Computed values

[r2SCAN+rVV10] (100) surface of β-ZrF4, ligand transfer F* + AlH(CH3)2 → H* + AlF(CH3)2, which hands H to a top Zr atom (originally bonded to 6 F), 1.54 nm² supercell: length of the new H-Zr bond in the product = 1.83 Å